bilayer of boron phosphide on MoSSe (S-Mo-Se from the bottom) in AbA Cb stacking, sites labeled bottom to top, uppercase for anions and lowercase for cations, strained to the same lattice parameter | optB86b-vdW (remark: not checked against measurements) | potential step (top vacuum minus bottom vacuum): 940.6 mV | interlayer shear frequency ω_S in the rigid-layer model: 28.3 cm-1 | layer-breathing mode (LBM) frequency for rigid layers: 57.0 cm-1
a bilayer of GaSe-type GaInS2 (S-Ga-In-S from the bottom) on ZrS2 in AbC AbbA stacking, sites lettered from the bottom, anions in capitals, strained to a common lattice | HSE06-D3(BJ) on r2SCAN+rVV10 geometries (remark: not checked against measurements) | potential step (top vacuum minus bottom vacuum): -445.8 mV